DFT (PBEsol) run on double perovskite Sr2AlTaO6, pressurized to 2.5 GPa finished: bulk modulus B_0 = 195 GPa
DFT (r2SCAN) run on cubic In4Pd4BiSb3 [P-43m, no. 215] finished: atomic volume = 23.1 Å³/atom
r2SCAN+D3(BJ) run on rhombohedral SnZnSe2 [R3m, no. 160], pressurized to 4 GPa finished: cell length a = 3.870 Å, c-axis lattice parameter = 22.60 Å, density ρ = 5.814 g cm⁻³, mean nearest-neighbour distance = 2.505 Å, minimum first-shell distance around Zn = 2.350 Å, longest center-to-vertex distance in the Zn coordination polyhedron = 2.350 Å
SCAN run on trigonal TlNaAg2Se2 [P-3m1, no. 164], cell parameters taken from KNaAg2Se2 (remark: doubtful: the gap is so narrow that the bands may be crossed or inverted) finished: computed energy gap = 0.09 eV